| Compound | Space group | Functional | Result |
|---|---|---|---|
| Y2AuTe | Cmcm | r2SCAN+rVV10 | elastic constant (C11) 115 GPa; elastic constant (C12) 40.3 GPa; elastic constant (C13) 67.6 GPa; elastic constant (C22) 119 GPa; elastic constant (C23) 62.7 GPa; elastic constant (C33) 103 GPa |
| Ag4P3Se4 | P-1 | r2SCAN | elastic constant (C45) -1.2 GPa; elastic constant (C46) -2.0 GPa; elastic constant (C56) 0.6 GPa |
| Ho2CoIn8 | P4/mmm | r2SCAN | elastic constant (C11) 121 GPa; elastic constant (C12) 39.3 GPa; elastic constant (C13) 40.8 GPa; elastic constant (C33) 120 GPa; elastic constant (C44) 31.3 GPa; elastic constant (C66) 39.9 GPa |
| Mn3Pd12Bi | P4/mmm | r2SCAN | elastic constant (C11) 204 GPa; elastic constant (C12) 134 GPa; elastic constant (C13) 136 GPa; elastic constant (C33) 197 GPa; elastic constant (C44) 73.1 GPa; elastic constant (C66) 70.9 GPa |